DFT results

trigonal K₃YAs₂O₆ (P3̄m1) was studied in r2SCAN, where its energy above hull (E_hull) equals 0.0 meV/atom, its cohesive energy of the solid equals 4.68 eV/atom and its ρ equals 3.62 g/cm3.